amorphous In-Zn oxide (In:Zn = 1:5), O atom (bonded to 1 In and 3 Zn; 3.72 Å from the defect) at interstitial H (charge +1; as a hydroxyl; nearest metals Zn at 2.4 Å, Zn at 2.4 Å, Zn at 2.5 Å, Zn at 2.8 Å and Zn at 2.8 Å)
functional: LAK on r²SCAN geometries
remark: such values missed their lab check; a learned potential made the glass
quadrupole coupling C_Q of ¹⁷O: -1.63 MHz

indium zinc oxide (amorphous, 5 In per 1 Zn), O atom (bonded to 4 In at 2.15 to 2.20 Å), defect-free, quenched sample 7
functional: r²SCAN with semicore states
remark: such values missed their lab check; a learned potential made the glass; the sign means little, as η is near 1
quadrupole coupling C_Q of ¹⁷O: 1.97 MHz

a-InGaZnO₄ cooled at a rate of 3 × 10¹² K/s, O atom (bonded to 3 Ga; 3.31 Å from the defect) at an O vacancy (charge +2; the missing O was bonded to 1 In and 1 Ga; nearest metals In at 2.3 Å, Zn at 2.9 Å, Ga at 3.1 Å, In at 3.2 Å and In at 3.3 Å)
functional: LAK on r²SCAN geometries
remark: such values missed their lab check; a learned potential made the glass; includes a lasting rearrangement of the glass
quadrupole coupling C_Q of ¹⁷O: 4.09 MHz

gallium zinc oxide (amorphous, 1 Ga per 2 Zn), O atom (bonded to 1 Ga and 3 Zn; 3.16 Å from the defect) at an O vacancy holding two H (charge 0; as two H on metals; the missing O was bonded to 4 Zn; nearest metals Zn at 1.6 Å, Zn at 1.8 Å, Zn at 2.3 Å, Zn at 2.6 Å and Zn at 3.4 Å)
functional: HSE06 on r²SCAN geometries
remark: such values missed their lab check; a learned potential made the glass
quadrupole coupling C_Q of ¹⁷O: 3.34 MHz

amorphous InGaZnO_x (In/Ga/Zn molar ratio 2/3/1), O atom (bonded to 1 In, 1 Ga and 1 Zn at 1.84 to 2.20 Å), defect-free, quenched sample 6
functional: LAK on r²SCAN geometries
remark: such values missed their lab check; a learned potential made the glass
quadrupole coupling C_Q of ¹⁷O: 4.06 MHz

gallium zinc oxide (amorphous, 2 Ga per 1 Zn), O atom (bonded to 2 Ga and 1 Zn; 3.51 Å from the defect) at an O vacancy (charge +2; the missing O was bonded to 3 Ga; nearest metals Ga at 2.5 Å, Ga at 3.3 Å, Zn at 3.3 Å, Zn at 3.4 Å and Ga at 3.5 Å)
functional: r²SCAN
remark: such values missed their lab check; a learned potential made the glass; includes a lasting rearrangement of the glass
quadrupole coupling C_Q of ¹⁷O: 6.02 MHz
field-gradient asymmetry η: 0.61

amorphous InGaZnO_x (In/Ga/Zn molar ratio 3/1/1), O atom (bonded to 1 In and 2 Zn; 2.60 Å from the defect) at an O vacancy holding one H (charge +1; as H on metal; the missing O was bonded to 3 In and 1 Zn; nearest metals In at 2.1 Å, In at 2.2 Å, Zn at 2.2 Å, In at 2.4 Å and Ga at 2.9 Å)
functional: r²SCAN
remark: such values missed their lab check; a learned potential made the glass
quadrupole coupling C_Q of ¹⁷O: 5.21 MHz
field-gradient asymmetry η: 0.29

amorphous In-Ga-Zn oxide (In:Ga:Zn = 4:1:1), O atom (bonded to 3 In and 1 Zn at 2.00 to 2.36 Å), defect-free, quenched sample 6
functional: r²SCAN with semicore states
remark: such values missed their lab check; a learned potential made the glass
quadrupole coupling C_Q of ¹⁷O: 2.86 MHz

indium gallium oxide (amorphous, 2 In per 1 Ga), O atom (bonded to 3 In and 1 Ga; 2.89 Å from the defect) at an O vacancy (charge 0; the missing O was bonded to 2 In and 1 Ga; nearest metals Ga at 1.6 Å, In at 1.9 Å, In at 2.6 Å, Ga at 3.1 Å and In at 3.6 Å)
functional: r²SCAN
remark: such values missed their lab check; a learned potential made the glass
quadrupole coupling C_Q of ¹⁷O: -2.91 MHz
field-gradient asymmetry η: 0.26

indium gallium oxide (amorphous, 3 In per 1 Ga), O atom (bonded to 3 In and 1 Ga; 2.63 Å from the defect) at an O vacancy holding one H (charge +1; as H on metal; the missing O was bonded to 3 In and 1 Ga; nearest metals In at 2.1 Å, Ga at 2.2 Å, In at 2.2 Å, In at 2.5 Å and In at 3.4 Å)
functional: HSE06 on r²SCAN geometries
remark: such values missed their lab check; a learned potential made the glass
quadrupole coupling C_Q of ¹⁷O: -2.29 MHz

amorphous In-Zn oxide (In:Zn = 1:1), O atom (bonded to 2 In and 2 Zn; 3.74 Å from the defect) at interstitial H (charge +1; as a hydroxyl; nearest metals Zn at 2.5 Å, Zn at 2.5 Å, Zn at 2.5 Å, In at 2.7 Å and In at 2.8 Å)
functional: r²SCAN
remark: such values missed their lab check; a learned potential made the glass; includes a lasting rearrangement of the glass; the sign means little, as η is near 1
quadrupole coupling C_Q of ¹⁷O: 2.99 MHz
field-gradient asymmetry η: 0.96

indium gallium oxide (amorphous, 1 In per 2 Ga), O atom (bonded to 2 In and 1 Ga at 1.86 to 2.35 Å), defect-free, quenched sample 4
functional: LAK on r²SCAN geometries
remark: such values missed their lab check; a learned potential made the glass
quadrupole coupling C_Q of ¹⁷O: 3.96 MHz

indium zinc oxide (amorphous, 1 In per 2 Zn), O atom (bonded to 1 In and 3 Zn; 3.93 Å from the defect) at interstitial H (charge -1; as a hydroxyl; nearest metals Zn at 2.3 Å, In at 2.4 Å, Zn at 2.5 Å, Zn at 2.6 Å and In at 3.1 Å)
functional: LAK on r²SCAN geometries
remark: such values missed their lab check; a learned potential made the glass; it may ionize in a larger cell; metals trap two of the electrons, and in HSE06 such forms are almost never as stable as charge +1; includes a lasting rearrangement of the glass
quadrupole coupling C_Q of ¹⁷O: -2.70 MHz

amorphous InGaZnO_x (In/Ga/Zn molar ratio 4/2/3), O atom (bonded to 1 In, 1 Ga and 1 Zn; 3.29 Å from the defect) at an O vacancy (charge 0; the missing O was bonded to 2 In and 1 Zn; nearest metals In at 1.8 Å, Zn at 2.0 Å, In at 2.1 Å, In at 3.5 Å and Ga at 3.5 Å)
functional: r²SCAN
remark: such values missed their lab check; a learned potential made the glass; the sign means little, as η is near 1
quadrupole coupling C_Q of ¹⁷O: 4.23 MHz
field-gradient asymmetry η: 0.90

amorphous InGaZnO_x (In/Ga/Zn molar ratio 1/3/2), O atom (bonded to 1 In, 1 Ga and 1 Zn; 3.26 Å from the defect) at an O vacancy holding two H (charge 0; as two H on metals; the missing O was bonded to 2 Ga and 2 Zn; nearest metals Zn at 1.9 Å, Ga at 2.0 Å, Ga at 2.1 Å, Zn at 2.4 Å and Zn at 3.4 Å)
functional: r²SCAN
remark: such values missed their lab check; a learned potential made the glass
quadrupole coupling C_Q of ¹⁷O: 6.65 MHz
field-gradient asymmetry η: 0.37

amorphous InGaZnO_x (In/Ga/Zn molar ratio 1/1/2), O atom (bonded to 1 In, 1 Ga and 1 Zn; 3.45 Å from the defect) at interstitial H (charge -1; as a hydroxyl; nearest metals Ga at 2.3 Å, Zn at 2.5 Å, Ga at 2.5 Å, Ga at 2.8 Å and Zn at 3.0 Å)
functional: r²SCAN
remark: such values missed their lab check; a learned potential made the glass; metals trap two of the electrons, and in HSE06 such forms are almost never as stable as charge +1; includes a lasting rearrangement of the glass
quadrupole coupling C_Q of ¹⁷O: 5.33 MHz
field-gradient asymmetry η: 0.42

indium zinc oxide (amorphous, 2 In per 1 Zn), O atom (bonded to 3 In; 3.09 Å from the defect) at an O vacancy holding one H (charge -1; as H on metal; the missing O was bonded to 3 In; nearest metals In at 1.8 Å, In at 2.0 Å, In at 3.0 Å, In at 3.5 Å and Zn at 3.5 Å)
functional: HSE06 on r²SCAN geometries
remark: such values missed their lab check; a learned potential made the glass; it may ionize in a larger cell; metals trap two of the electrons, and in HSE06 such forms are almost never as stable as charge +1; includes a lasting rearrangement of the glass
quadrupole coupling C_Q of ¹⁷O: 6.02 MHz

amorphous InGaZnO_x (In/Ga/Zn molar ratio 2/1/2), O atom (bonded to 1 In, 1 Ga and 2 Zn; 2.51 Å from the defect) at an O vacancy with one H 2.9 Å away (charge -1; as H on metal; the missing O was bonded to 2 Ga and 1 Zn; the metals nearest to the vacant site are In at 2.1 Å, In at 2.1 Å, Zn at 2.2 Å, Zn at 3.3 Å and Ga at 3.4 Å)
functional: LAK on r²SCAN geometries
remark: such values missed their lab check; a learned potential made the glass; it may ionize in a larger cell; metals trap two of the electrons, and in HSE06 such forms are almost never as stable as charge +1; includes a lasting rearrangement of the glass
quadrupole coupling C_Q of ¹⁷O: 3.97 MHz

gallium zinc oxide (amorphous, 5 Ga per 1 Zn), O atom (bonded to 2 Ga and 1 Zn; 3.60 Å from the defect) at interstitial H (charge -1; as H on metal; nearest metals Ga at 1.6 Å, Zn at 2.0 Å, Ga at 3.1 Å, Zn at 3.1 Å and Zn at 3.2 Å)
functional: LAK on r²SCAN geometries
remark: such values missed their lab check; a learned potential made the glass; usually not the lowest form at this charge; includes a lasting rearrangement of the glass
quadrupole coupling C_Q of ¹⁷O: 4.90 MHz

indium gallium oxide (amorphous, 1 In per 1 Ga), O atom (bonded to 2 In and 1 Ga; 2.70 Å from the defect) at interstitial H (charge -1; as H on metal; nearest metals In at 1.8 Å, Ga at 2.9 Å, Ga at 3.0 Å, Ga at 3.2 Å and Ga at 3.3 Å)
functional: r²SCAN
remark: such values missed their lab check; a learned potential made the glass; usually not the lowest form at this charge
quadrupole coupling C_Q of ¹⁷O: 5.54 MHz
field-gradient asymmetry η: 0.59

amorphous InGaZnO_x (In/Ga/Zn molar ratio 3/2/1), O atom (bonded to 3 In and 1 Ga at 2.02 to 2.35 Å), defect-free, quenched sample 5
functional: r²SCAN with semicore states
remark: such values missed their lab check; a learned potential made the glass; the sign means little, as η is near 1
quadrupole coupling C_Q of ¹⁷O: 3.12 MHz

amorphous InGaZnO_x (In/Ga/Zn molar ratio 1/1/4), O atom (bonded to 1 In, 1 Ga and 2 Zn; 3.63 Å from the defect) at interstitial H (charge -1; as a hydroxyl; nearest metals Ga at 2.4 Å, Ga at 2.6 Å, Ga at 2.6 Å, Zn at 2.7 Å and Zn at 2.8 Å)
functional: r²SCAN
remark: such values missed their lab check; a learned potential made the glass; it may ionize in a larger cell; metals trap two of the electrons, and in HSE06 such forms are almost never as stable as charge +1; includes a lasting rearrangement of the glass
quadrupole coupling C_Q of ¹⁷O: -2.39 MHz
field-gradient asymmetry η: 0.77

indium gallium oxide (amorphous, 1 In per 5 Ga), O atom (bonded to 3 Ga; 2.74 Å from the defect) at interstitial H (charge -1; as a hydroxyl; nearest metals Ga at 2.2 Å, In at 2.6 Å, Ga at 2.8 Å, Ga at 2.8 Å and Ga at 3.1 Å)
functional: r²SCAN
remark: such values missed their lab check; a learned potential made the glass; metals trap two of the electrons, and in HSE06 such forms are almost never as stable as charge +1; includes a lasting rearrangement of the glass
quadrupole coupling C_Q of ¹⁷O: 5.53 MHz
field-gradient asymmetry η: 0.57

indium zinc oxide (amorphous, 1 In per 3 Zn), O atom (bonded to 1 In and 3 Zn; 3.68 Å from the defect) at an O vacancy (charge +2; the missing O was bonded to 1 In and 3 Zn; nearest metals Zn at 2.1 Å, Zn at 2.1 Å, In at 2.5 Å, Zn at 2.8 Å and In at 3.3 Å)
functional: LAK on r²SCAN geometries
remark: such values missed their lab check; a learned potential made the glass
quadrupole coupling C_Q of ¹⁷O: -2.42 MHz

amorphous InGaZnO_x (In/Ga/Zn molar ratio 1/4/1), O atom (bonded to 2 Ga and 1 Zn; 3.12 Å from the defect) at interstitial H (charge -1; as a hydroxyl; nearest metals Zn at 2.3 Å, Ga at 2.3 Å, In at 2.5 Å, Ga at 2.8 Å and Ga at 3.0 Å)
functional: r²SCAN
remark: such values missed their lab check; a learned potential made the glass; metals trap two of the electrons, and in HSE06 such forms are almost never as stable as charge +1
quadrupole coupling C_Q of ¹⁷O: 5.60 MHz
field-gradient asymmetry η: 0.25

amorphous InGaZnO_x (In/Ga/Zn molar ratio 10/1/1), O atom (bonded to 3 In; 3.67 Å from the defect) at an O vacancy holding one H (charge -1; as H on metal; the missing O was bonded to 4 In; nearest metals In at 2.0 Å, In at 2.5 Å, In at 2.5 Å, Ga at 2.7 Å and In at 3.2 Å)
functional: HSE06 on r²SCAN geometries
remark: such values missed their lab check; a learned potential made the glass; it may ionize in a larger cell; metals trap two of the electrons, and in HSE06 such forms are almost never as stable as charge +1; includes a lasting rearrangement of the glass
quadrupole coupling C_Q of ¹⁷O: 4.60 MHz

amorphous In-Ga-Zn oxide (In:Ga:Zn = 2:1:3), O atom (bonded to 2 Ga and 1 Zn at 1.82 to 1.94 Å), defect-free, quenched sample 3
functional: LAK on r²SCAN geometries
remark: such values missed their lab check; a learned potential made the glass
quadrupole coupling C_Q of ¹⁷O: 4.82 MHz

amorphous In2O3, O atom (bonded to 4 In at 2.09 to 2.45 Å), defect-free, quenched sample 7
functional: r²SCAN with semicore states
remark: such values missed their lab check; a learned potential made the glass; the sign means little, as η is near 1
quadrupole coupling C_Q of ¹⁷O: -2.74 MHz

amorphous Ga-Zn oxide (Ga:Zn = 1:1), O atom (bonded to 2 Ga and 1 Zn; 3.16 Å from the defect) at an O vacancy with one H 2.2 Å away (charge -1; as H on metal; the missing O was bonded to 1 Ga and 3 Zn; the metals nearest to the vacant site are Zn at 1.5 Å, Zn at 1.9 Å, Zn at 2.1 Å, Ga at 2.3 Å and Ga at 3.4 Å)
functional: r²SCAN
remark: such values missed their lab check; a learned potential made the glass; the structure isn't a minimum in HSE06; metals trap two of the electrons
quadrupole coupling C_Q of ¹⁷O: -5.32 MHz
field-gradient asymmetry η: 0.77

gallium zinc oxide (amorphous, 1 Ga per 5 Zn), O atom (bonded to 1 Ga and 3 Zn; 3.90 Å from the defect) at interstitial H (charge -1; as a hydroxyl; nearest metals Zn at 2.5 Å, Zn at 2.5 Å, Zn at 2.6 Å, Zn at 2.6 Å and Zn at 2.9 Å)
functional: HSE06 on r²SCAN geometries
remark: such values missed their lab check; a learned potential made the glass; it may ionize in a larger cell; metals trap two of the electrons, and in HSE06 such forms are almost never as stable as charge +1; includes a lasting rearrangement of the glass
quadrupole coupling C_Q of ¹⁷O: -2.82 MHz

amorphous InGaZnO_x (In/Ga/Zn molar ratio 1/2/1), O atom (of a hydroxyl; neighbours Ga at 1.95 Å (which has 5 O), Zn at 1.97 Å (4 O); H at 0.990 Å; 0.99 Å from the defect) at interstitial H (charge +1; as a hydroxyl; nearest metals Zn at 2.2 Å, Zn at 2.6 Å, Ga at 2.7 Å, Ga at 2.8 Å and In at 2.9 Å)
functional: r²SCAN
remark: such values missed their lab check; a learned potential made the glass
quadrupole coupling C_Q of ¹⁷O: -5.99 MHz
field-gradient asymmetry η: 0.63

amorphous Ga₂O₃, O atom (neighbours Ga at 1.83 Å (which has 4 O), Ga at 2.01 Å (5 O), Ga at 2.10 Å (5 O); 2.22 Å from the defect) at an O vacancy (charge +2; the missing O was bonded to 3 Ga; nearest metals Ga at 1.8 Å, Ga at 2.5 Å, Ga at 2.5 Å, Ga at 2.5 Å and Ga at 3.1 Å)
functional: r²SCAN
remark: such values missed their lab check; a learned potential made the glass; includes a lasting rearrangement of the glass
quadrupole coupling C_Q of ¹⁷O: 6.03 MHz
field-gradient asymmetry η: 0.45